A Ga atom (bonded to 4 O; 2.96 Å from the defect) at an O vacancy (charge 0; the missing O was bonded to 1 In and 2 Ga; nearest metals Ga at 1.9 Å, In at 2.2 Å, Ga at 3.0 Å, In at 3.0 Å and Zn at 3.5 Å) in InGaZnO₄ (amorphous) was studied in r2SCAN meta-GGA (remark: such values missed their lab check; a learned potential made the glass; includes a lasting rearrangement of the glass), where its ⁷¹Ga quadrupole coupling constant (C_Q) equals -26.5 MHz and its EFG asymmetry parameter η equals 0.73.